DFT results

## Mg4HgO5 (P21/m)
r2SCAN+rVV10 results
formation energy: -2.46 eV/atom

## La9Co2Bi9 (I4/mmm), (110) surface
DFT-r2SCAN results
surface energy: 0.49 J/m2

## Ba2Ta4Se3S5 (Pm)
r2SCAN+rVV10, Reuss's bound at 300 K results
Reuss bulk modulus at 300 K by r2SCAN: 76.5 GPa

## VRu4Si3 (Im-3m)
DFT-r2SCAN results
formation energy: -0.64 eV/atom

## Cs2KEuF6 (Fm-3m)
r2SCAN+rVV10 results
remark: the magnetic order is undecided
largest atomic moment: 5.88 μB
magnetisation: 0.33 T
lead of parallel spins over the best other order: 0.0 meV per magnetic atom

## La2CuTcO6 (P21/c)
r2SCAN+U results
largest atomic moment: 1.59 μB
magnetisation: 0.18 T

## Cs8CrO5(N3)3F (P1)
r2SCAN+rVV10 results
shear modulus: 5 GPa
Young's modulus: 14 GPa

## ScZr2O3 (P-62m)
DFT-r2SCAN results
volume: 12.8 Å³/atom